When triclinic SrMn₂(PO₄)₂ [P-1, no. 2] is calculated with r2SCAN+U, the elastic stiffness C11 is 127 GPa, the elastic stiffness C12 is 59.2 GPa, the elastic stiffness C13 is 55.7 GPa, the elastic stiffness C22 is 127 GPa, the elastic stiffness C23 is 74.4 GPa and the elastic stiffness C33 is 132 GPa.
When cubic TaNb₆Ir [Pm-3, no. 200] is calculated with DFT-r2SCAN, the V/N is 18 Å^3/atom.